DFT results

compound	symmetry	system	method	remark	result
gas-phase abstraction Pt(CH3)2(cod) + O → Pt(CH2)(CH3)(cod) + OH	-	cod: 1,5-cyclooctadiene	ωB97M-V//ωB97X-D3(BJ)	-	transmission coefficient κ (Eckart tunneling, highest TS, 100 °C) 1; transmission coefficient κ (Eckart tunneling, highest TS, 200 °C) 1; transmission coefficient κ (Eckart tunneling, highest TS, 300 °C) 1; transmission coefficient κ (Eckart tunneling, highest TS, 400 °C) 1
COH adsorbed on η2-CuAl(001) terminated by Al and Cu (axes b < c < a)	-	-	optB88-vdW//rev-vdW-DF2	the same calculation in rev-vdW-DF2 missed its lab check	E_f [CH₄(g)/H₂O(g)/H₂(g) reference] 2.42 eV
a bilayer of GaSe-type GaInSe2 (Se-Ga-In-Se from the bottom) on GaSe-type GaInSe2 (Se-In-Ga-Se from the bottom) in AbbA BccB stacking	-	sites lettered from the bottom, anions in capitals	HSE06 on r2SCAN+rVV10 geometries	not checked against measurements	valence-band maximum (VBM) energy referenced to the upper vacuum level, at a fraction 0.14 of the path from Γ to K -6.216 eV; fraction of the VBM state localized on layer 1 from the bottom 50 %; fraction of the VBM state localized on layer 2 from the bottom 50 %; CBM energy at the Γ point referenced to the top-surface vacuum level -4.319 eV; fraction of the CBM probability density in layer 1 from the bottom 49 %; fraction of the CBM probability density in layer 2 from the bottom 51 %
a-InGaZnO (In:Ga:Zn = 5:1:6)	-	O atom (bonded to 1 In and 3 Zn; 2.95 Å from the defect) at interstitial H (charge -1; as H on metal; nearest metals Zn at 1.7 Å, Zn at 1.8 Å, Zn at 2.9 Å, Zn at 2.9 Å and In at 3.1 Å)	r2SCAN meta-GGA	not checked against measurements; a learned potential made the glass; usually not the lowest form at this charge; without the cell's charged background, about 0.2 eV higher per unit of positive charge; with the core hole its sign may differ	initial-state contribution to the O 1s binding energy shift from the average over O atoms in the defect-free film -0.14 eV; initial-state contribution to the O 1s binding energy shift, referenced to the same atom with no defect present -0.07 eV
gas-phase dissociative ionization e⁻ + MgCp(NHtBu) → MgCp⁺ + NHtBu + 2 e⁻	-	-	PBE0-D3(BJ)//ωB97X-D3(BJ)	not checked against measurements	thermodynamic threshold (T = 0 K) 9.73 eV
Ga_Sn–V_S complex in free-standing monolayer 1T-SnS₂	-	-	HSE06 hybrid DFT	the defect holds the carrier little better than the perfect sheet does; such values missed their lab check	(1+/2+) thermodynamic transition level above the valence band edge -0.50 eV; (1+/2+) thermodynamic transition level below the conduction band edge 3.03 eV; charge-state transition energy E(+2/+1) on the absolute vacuum scale -7.94 eV
SiH₂I₂ on Si-terminated CoSi₂(111) with 3.6 preadsorbed CO per nm²	-	surface cell area 1.12 nm²	optB88-vdW//rev-vdW-DF2	the same calculation in rev-vdW-DF2 missed its lab check on clean surfaces	adsorption energy (negative values indicate binding) -0.74 eV; coverage-induced change in adsorption energy from the clean surface (positive if weaker) -0.11 eV
amorphous Ga-Zn oxide (Ga:Zn = 2:1)	-	Zn atom (with a share of the trapped electrons; neighbours O at 1.91, 1.93 and 2.45 Å; nearest metal Ga at 2.39 Å; 2.9 Å from the defect) at interstitial H (charge -1; as a hydroxyl; nearest metals Ga at 2.5 Å, Zn at 2.6 Å, Ga at 2.7 Å, Zn at 2.7 Å and Zn at 2.9 Å)	HSE06 on r2SCAN geometries	such values missed their lab check; a learned potential made the glass; metals trap two of the electrons; includes a lasting rearrangement of the glass	C_Q(⁶⁷Zn) 45.4 MHz; η_Q 0.32
4H-carborundum	P6₃mc, #186	sulfur atom occupying a carbon lattice site paired with a carbon self-interstitial (S_C–Cᵢ), 4H polytype, charge +1, C1 symmetry, local vibrational mode: the 2nd highest of 2 found about its light atoms, mainly a stretch of Si-C	r2SCAN meta-GGA	may lie within the host's longitudinal optical band	¹²C→¹³C isotope shift of the harmonic frequency for the defect's C atom -9.0 cm⁻¹
SiO₂ (amorphous, densified)	-	reaction Si-O + H2 → Si-H + H-O of one molecule with one Si-O bond, one bond selected for low E_TS, r = 1.65 Å, CN(attacked Si) = 4 O, CN(leaving O) = 2 Si, θ(Si–O–Si) = 124°	r2SCAN+rVV10	this method missed its lab check on reaction energies; the glass is a bond-switching model	Δ_rE relative to the infinitely separated molecule and glass, negative if exoergic 0.30 eV
zinc-blende GaAs	F-43m	S on As's site next to interstitial H, charge 0, C3v symmetry, local vibrational mode: the highest of 4, mainly a stretch of Ga-H	r2SCAN meta-GGA	the neighbours' giving way would lower it by roughly 1%	single-mode anharmonic fundamental ν_01 1665 cm⁻¹; first overtone ν_02 (anharmonic) 3270 cm⁻¹; anharmonic fundamental wavenumber with deuterium substituted for hydrogen 1196 cm⁻¹; ν(H)/ν(D) (anharmonic) 1.392; relative frequency shift due to anharmonicity Δν_anh/ν_harm -3.6 %
H_i near a-SiO₂ on β-Ga₂O₃(2̄01)	-	5.9 Å inside a-SiO₂ from interface 2, coordinated by 1 O (q = +1) or 1 Si (q = -1)	HISS	one site in one model; includes a wider rearrangement of the stack; not converged with the cell's size; its depth differs with its charge; the same calculation in HSE06 missed its lab check	U_eff = E(q+1) + E(q−1) − 2E(q) at q = 0 -3.41 eV
zinc-blende boron monoarsenide	-	phosphorus diffusing interstitially, path: the lowest for long-range travel, charge +1	r2SCAN meta-GGA	not checked against measurements	migration energy barrier 1.44 eV
amorphous In-Ga-Zn oxide (In:Ga:Zn = 3:2:1)	-	O atom (bonded to 1 In and 2 Ga; 2.91 Å from the defect) at interstitial H (charge -1; as a hydroxyl; nearest metals In at 2.6 Å, Zn at 2.6 Å, In at 2.7 Å, Ga at 2.8 Å and Ga at 3.0 Å)	r2SCAN meta-GGA	not checked against measurements; a learned potential made the glass; it may ionize in a larger cell; metals trap two of the electrons, and in HSE06 such forms are almost never as stable as charge +1; without the cell's charged background, about 0.2 eV higher per unit of positive charge; with the core hole its sign may differ	initial-state contribution to the O 1s binding energy shift from the average over O atoms in the defect-free film 0.22 eV; initial-state contribution to the O 1s binding energy shift, referenced to the same atom with no defect present 0.06 eV
Ru2Al3	I4/mmm	C migration by the interstitial mechanism, at the highest saddle for diffusion along [001], C next to 2 Ru and 2 Al	r2SCAN meta-GGA	-	partial charge on carbon from Bader analysis -1.66 e; carbon atomic volume V from Bader partitioning 11.6 Å³
amorphous Ga-Zn oxide (Ga:Zn = 1:1)	-	O atom (bonded to 2 Ga and 1 Zn; to 2 Ga and 2 Zn without the defect; 1.77 Å from the defect) at interstitial H (charge +1; as a hydroxyl; nearest metals Ga at 2.3 Å, Ga at 2.3 Å, Zn at 2.4 Å, Ga at 2.7 Å and Zn at 3.0 Å)	LAK on r2SCAN geometries	such values missed their lab check; a learned potential made the glass; includes a lasting rearrangement of the glass	oxygen-17 quadrupolar coupling C_Q 4.23 MHz
Sn on Ga's site with added H near the interface of amorphous Al2O3 on β-Ga2O3(-201)	-	0.5 Å into the β-Ga2O3 from interface 1	r2SCAN meta-GGA	one site in one model; includes a wider rearrangement of the stack; the same calculation in HSE06 missed its lab check	defect transition energy (+2/0) measured upward from the top of the β-Ga₂O₃ valence band 2.39 eV
hexagonal hafnium diboride (HfB₂)	P6/mmm, #191	iron atom occupying a boron lattice site (Fe_B)	optB86b-vdW on r2SCAN geometries	-	magnetic moment on the Fe atom 0.37 Bohr magnetons
clean Al(111) single-crystal surface	-	ordered monolayer of the thiol C10H5F17S (R-SH → RS* + ½ H2, R = 1H,1H,2H,2H-perfluorodecyl), 1-molecule cell, 2.9 molecules/nm²	r2SCAN+rVV10 on rev-vdW-DF2 geometries	this kind of calculation missed its lab check; such changes were mostly too negative; a thicker slab binds a little more weakly	work-function modification Δϕ due to the coating 0.20 eV
near-interface oxygen vacancy in a-ZrO₂/a-Al₂O₃	-	1.8 Å into the a-ZrO₂ from interface 1	HISS	one site in one model; the glass itself may hold the carrier; a lower structure may be missing; the same calculation in HSE06 missed its lab check	defect level (+2/+1) above E_V of a-ZrO₂ 5.10 eV
wurtzite AlN	P63mc	Zn on Al's site next to interstitial H, charge +1, spin 1/2, about Cs symmetry, nucleus: H with 1 N at 1.01 Å and 1 Zn at 1.85 Å, part of the defect, 2.64 Å from the atom with the most spin	r2SCAN on HSE06 geometries	-	isotropic component of the ¹H hyperfine tensor 1.72 MHz; axial component b of the ¹H hyperfine tensor (with A∥ = a + 2b) 1.32 MHz; net unpaired spin inside the atomic Voronoi polyhedron -0.003 electrons
homogeneous gas reaction BBr₃ + SiF₂ → BBr₂SiBrF₂ (bond insertion)	-	-	ωB97X-D3(BJ)	-	molar activation entropy from infinitely separated reactants along the singlet reaction path at 1 bar and 298 K -149.6 J/(mol K); ZPVE term in the enthalpy barrier for the singlet channel with respect to infinitely separated reactants 1.3 kJ mol⁻¹
the sublimation 1/2 Zr2(C7H17N2O)2(OiPr)6(s) → ZrC16H38N2O4(g) (C7H17N2O has SMILES CN(C)CC([O-])CN(C)C)	-	molecular crystal, space group C2/c, 4 formula units per primitive cell, an ordered model of a disordered crystal	r2SCAN+rVV10//rev-vdW-DF2	the same calculation in rev-vdW-DF2 missed its lab check on differences between like compounds	electronic energy change on sublimation (no vibrational terms) 187.3 kJ mol⁻¹; heat of sublimation at 298 K (approximated as static energy − 2RT) 182.4 kJ mol⁻¹
a-InGaZnO₄ obtained at a quenching rate of 270 K ps⁻¹	-	O atom (bonded to 2 In and 2 Zn; to 3 In and 1 Zn without the defect; 2.26 Å from the defect) at an O vacancy with one H 4.6 Å away (charge +1; as H on metal; the missing O was bonded to 1 In and 3 Zn; the metals nearest to the vacant site are Zn at 1.9 Å, Zn at 2.3 Å, In at 2.6 Å, Zn at 2.9 Å and Ga at 3.2 Å)	r2SCAN meta-GGA	such values missed their lab check; a learned potential made the glass; includes a lasting rearrangement of the glass	oxygen-17 quadrupolar coupling C_Q 2.66 MHz; η_Q 0.84